First-principles data

compound, space group, case, method, remark, mean density of states in a window of roughly ±0.2 eV centred on EF [states/eV per atom]
ordered BaMg₀.₅Cd₁.₅Ge₂, C222, -1% biaxial strain in the (001) plane, PBEsol+D3(BJ), doubtful, 0.333